compound & space group & case & method & remark & result \\
\hline
GdScCu4 & Pmna & - & SevenNet-l3i5 (machine-learned potential) & - & volume 16.9 Å³/atom \\
Sc2Se2Te & Immm & +1% biaxial strain in the (001) plane, other dimensions held & PBEsol & - & calculated lowest direct bandgap 1.141 eV \\
Ba2ZnO2Cl2 & C2/m & - & PBEsol+D3(BJ) & doubtful: it includes the strain energy of another functional's geometry & E_f -2.52 eV per atom \\
TiNiCo2 & P4/mmm & - & LAK & doubtful & net spin moment 0.45 μ_B/atom \\
Zr2Pt2Se5Te3 & Pm & +1.6% uniaxial strain along [100] & r2SCAN+rVV10 & - & unit cell dimension a 6.393 Å; b-axis length 3.816 Å; lattice parameter c 12.53 Å; density 7.341 g/cm^3; average nearest-neighbour interatomic distance 2.608 Å; shortest Se nearest-neighbour distance 2.538 Å \\
PbTeS4 & P2/m & - & rev-vdW-DF2 & - & mean density of states in a window of roughly ±0.2 eV centred on E_F 0.299 states/eV per atom; Voigt–Reuss–Hill shear modulus 9.78 GPa; modulus of elasticity (Hill average) 26.61 GPa; ν (Hill average) 0.361 \\
Au2GeSe3 & P31m & - & PBEsol & - & E_f 0.05 eV per atom \\
GaB2NP2 & P3m1 & - & HSE06 & - & calculated E_gap 1.94 eV \\